Mg/Ti co-substituted GaN in the layered hexagonal phase, kept flat, with cation-site fractions of 16.7% and 16.7%, respectively, clamped to the wurtzite phase's (0001) plane at 0% biaxial strain, one quasi-random Ga32Mg8Ti8N48 cell
functional: r2SCAN+rVV10
remark: not checked against measurements
total energy difference with respect to the wurtzite-phase film: 373.1 meV per formula unit

ZnO in the flat-layer P6_3/mmc-type hexagonal structure (planarity imposed), 8.33% of cation sites occupied by Be, clamped to the wurtzite phase's (0001) plane at -2% biaxial strain, one quasi-random Zn44Be4O48 cell
functional: r2SCAN+rVV10
remark: not checked against measurements
total energy difference with respect to the wurtzite-phase film: 332.2 meV per formula unit

ZnO in the flat-layer P6_3/mmc-type hexagonal structure (planarity imposed), 25% of cation sites occupied by Be, clamped to the wurtzite phase's (0001) plane at -3% biaxial strain, one quasi-random Zn36Be12O48 cell
functional: PBEsol
remark: not checked against measurements
total energy difference with respect to the wurtzite-phase film: 281.4 meV per formula unit

AlN in the layered hexagonal phase constrained flat, with anion-site O at 6.25% and compensating cation vacancies at 2.08% of cation sites, clamped to the wurtzite phase's (0001) plane at +1% biaxial strain, Al47N45O3 cell
functional: r2SCAN
remark: not checked against measurements
total energy difference with respect to the wurtzite-phase film: 336.7 meV per formula unit

Ca/Si co-substituted AlN in the layered hexagonal phase, kept flat, with cation-site fractions of 16.7% and 16.7%, respectively, clamped to the wurtzite phase's (0001) plane at +3% biaxial strain, one quasi-random Al32Ca8Si8N48 cell
functional: PBEsol
remark: not checked against measurements
total energy difference with respect to the wurtzite-phase film: 264.1 meV per formula unit

Mg/Zr co-substituted GaN in the layered hexagonal phase, kept flat, with cation-site fractions of 16.7% and 16.7%, respectively, clamped to the wurtzite phase's (0001) plane at 0% biaxial strain, one quasi-random Ga32Mg8Zr8N48 cell
functional: r2SCAN+rVV10
remark: not checked against measurements
total energy difference with respect to the wurtzite-phase film: 333.8 meV per formula unit